Calculated properties

At the RPBE-D3//r2SCAN+rVV10 level, B2H6 adsorbed on bare α-Al2O3(0001) (coverage 0.73 per nm², intact) (remark: not checked against measurements) shows an adsorption energy, negative when adsorption is favourable of -0.61 eV.
At the HISS level, the vacancy–Li complex (V$_\text{In}$–Li$_\text{Zn}$) in indium gallium zinc oxide (P2/m, no. 10) (cation-ordered model, 6-fold O-coordinated In site, mean neighbour distance 2.19 Å, spin moment 2 μB at charge -2 and 1 μB at charge -3) (remark: one charge is never the lowest (negative U); the pair isn't bound at some charges; such values missed their lab check) shows a vertical emission energy for radiative electron capture at charge state -2 of 0.63 eV, a vertical electron photoionization energy of the defect in charge state -3 of 3.28 eV, a vertical emission energy for recombination of a valence band hole with the defect in charge state -3 of 0.76 eV and a Franck-Condon photoionization energy for hole release from charge -2 of 3.41 eV.